First-principles data

r2SCAN+rVV10 gives Al5Si4C4N5 [Cmc21] a mean atomic volume of 10.3 Å³/atom.

HSE06+D3 predicts that Li2Ca5(CO3)6·2H2O [P21/c] has an enthalpy of formation of -2.12 eV/atom.

r2SCAN gives the (100) surface of PbCu4Au3O12 [Im-3] a γ_surf of 1.34 J/m^2.

r2SCAN gives the NbPtAl(103) surface [Imma] a WF of 4.38 eV.

r2SCAN predicts that MgRh2In [Fm-3m] has a total magnetic moment per atom of 0.00 μB per atom.

r2SCAN gives ordered In0.5Al0.5F2 [C2/c] a computed lowest direct bandgap of 3.20 eV.

PBEsol predicts that the Cs2Ir2PtGe3(010) surface [Cmcm] has a WF of 1.34 eV.

r2SCAN gives SrLaAlHfO6 [R3] a mean atomic volume of 12.2 Å³/atom.

r2SCAN predicts that NiFeHfTi2Mo17S39 [P1] has an elastic shear modulus of 28 GPa and a Young modulus of 71 GPa.

r2SCAN+rVV10 predicts that the CsPa3O2N4(001) surface [C2/m] has a γ_surf of 0.38 J/m^2.

PBEsol gives CuMg2AlSe4 [I-42m] a computed lowest direct bandgap of 1.37 eV.

r2SCAN predicts that HeTi8O16 [Cm] has an enthalpy of formation of -3.10 eV/atom.

HSE06 predicts that NaZn3GaSe5 [P212121] has a computed lowest direct bandgap of 2.39 eV.

HSE06 predicts that Ba2U2O7 [Fd-3m] has a computed lowest direct bandgap of 2.26 eV.

r2SCAN predicts that Sr8Ca8Y7Ru8O45(BO3) [P1] has a maximum local moment m_max of 1.60 μB, a volume magnetization μ0M of 0.00 T and a magnetic energy difference ΔE = E_other − EFM (lowest-energy other order) of -28 meV per magnetic atom.

r2SCAN+rVV10 predicts that KNaSr3Ir8Si8 [Cmmm] has a mean atomic volume of 18.6 Å³/atom.

r2SCAN predicts that Na2ZnSnO4 [Pc] has a density of 4.22 g/cm³, a formation energy with respect to competing phases of 122 meV atom⁻¹ and an E_coh per atom of 4.00 eV/atom.

r2SCAN, against HSE06's band edges predicts that the H interstitial (H_i) in ScGa3O6 [Cm] has a position of the defect's donor level below E_CBM of 0.43 eV, an acceptor level position above Ev of 4.17 eV, a deepest defect transition level, from the nearer of the VBM and CBM of 0.43 eV and a formation energy of interstitial H⁺ with the Fermi level at the valence band maximum (H2 gas reference) of -2.14 eV.

r2SCAN+rVV10 gives CsB4H [I4/mmm] an elastic shear modulus of 30 GPa and a Young modulus of 77 GPa.

r2SCAN+rVV10 gives Rh5AlAs2 [Pbam] (without spin polarization) a density of 10.06 g/cm³, an E_coh per atom of 5.31 eV/atom and a DOS(EF) of 0.494 per eV per atom.

r2SCAN+rVV10 gives Ba2BiMgO6 [Fm-3m] a maximum local moment m_max of 0.17 μB, a volume magnetization μ0M of 0.08 T, a magnitude of the spin polarisation P at the Fermi energy of 100 % and a magnetic energy difference ΔE = E_other − EFM (lowest-energy other order) of 9 meV per magnetic atom.

r2SCAN+U, at the ground state's structure predicts that Ca2Si5N8 [Pmn21] has an estimated energy separation from the Ce³⁺ 5d state to the conduction band minimum of 1.07 eV.

r2SCAN predicts that RhIrPt [P4/nmm] has a mean atomic volume of 14.4 Å³/atom.

r2SCAN gives FeB2 [Pmmn] an elastic shear modulus of 170 GPa and a Young modulus of 424 GPa.